Simulation summary

According to transition-state theory on optB88-vdW//r2SCAN+rVV10 (no better than guessing on published processes), the initial uptake of MoCl5 after the inhibitor C6H6 (100 Pa; a full layer wherever it stays) on bare W(110) versus amorphous Si3N4 with 4.3 NH2 and 4.3 NH per nm² (precursor at 10 Pa) (remark: r2SCAN+rVV10 missed its lab check on sticking probabilities; first steps on ideal surfaces, not a film's selectivity; one patch of a glass that a learned potential made; the limits are for a further step that takes 1 s or no time; the slab has a lower form; this approach missed its lab check on selectivity; uptake on Si3N4 may be too high; uptake on W(110) is rough) has a minimum log10 ratio of the uptake rate on W(110) to that on Si3N4 at 250 °C of -6.4, a minimum log10 ratio of the uptake rate on W(110) to that on Si3N4 at 550 °C of -6.3, an upper limit of the log10 uptake-rate ratio W(110)/Si3N4 at 250 °C of 0.0 and an upper limit of the log10 uptake-rate ratio W(110)/Si3N4 at 550 °C of -5.1.